{"compound": "Al1 Mg1", "space_group": "Fd3̄m", "system": "(001) surface, 10.6 Å film", "method": "MEAM (force field)", "E_surf [J/m^2]": 0.71}
{"compound": "Al1 Ga1 In2 P4", "space_group": "P3m1", "system": "(112̄0) surface, 6.1 Å film", "method": "PET-MAD-S 1.6+D3(BJ) (machine-learned potential)", "E_surf [J/m^2]": 0.89}
{"compound": "TaNbB2", "space_group": "Amm2", "system": "(010) surface, 9.8 Å film", "method": "PET-OMAD-S (machine-learned potential)", "E_surf [J/m^2]": 3.91}
{"compound": "hieratite (K₂SiF₆)", "system": "(110) surface, 11.4 Å film", "method": "GGA-PBE", "remark": "doubtful: it includes the strain energy of another functional's geometry", "E_surf [J/m^2]": 0.20}
{"compound": "Li4 O4 W1", "space_group": "I4/m", "system": "(101) surface, 8.7 Å film", "method": "GGA-PBEsol", "E_surf [J/m^2]": 0.42}
{"compound": "Ag1 Co2 Na1 O4", "space_group": "C2/m", "system": "(010) surface, 4.3 Å film", "method": "r²SCAN", "remark": "doubtful: it includes the strain energy of another functional's geometry", "E_surf [J/m^2]": 1.80}
{"compound": "Al1 B1 N2", "space_group": "Cm", "system": "(010) surface, 6.7 Å film", "method": "GGA-PBEsol", "remark": "doubtful: it includes the strain energy of another functional's geometry", "E_surf [J/m^2]": 2.25}
{"compound": "Ni2CuSn", "space_group": "Ama2", "system": "(100) surface, 6.4 Å film", "method": "r²SCAN", "remark": "doubtful: it includes the strain energy of another functional's geometry", "E_surf [J/m^2]": 1.30}
{"compound": "MoSi2-type Cr₂Al", "system": "(100) surface, 5.8 Å film", "method": "GGA-PBEsol", "remark": "doubtful", "E_surf [J/m^2]": 3.05}
{"compound": "MnFeNi", "space_group": "P3m1", "system": "(11-20) surface, 6.1 Å film", "method": "GGA-PBE", "remark": "doubtful: it includes the strain energy of another functional's geometry", "E_surf [J/m^2]": 2.86}
{"compound": "C1 Mo1 Ti1", "space_group": "P3m1", "system": "(112̄0) surface, 4.5 Å film", "method": "GGA-PBEsol", "E_surf [J/m^2]": 3.24}
{"compound": "La1 Rh1 Si3", "space_group": "I4mm", "system": "(100) surface, 12.7 Å film", "method": "GGA-PBE", "remark": "doubtful: it includes the strain energy of another functional's geometry", "E_surf [J/m^2]": 1.11}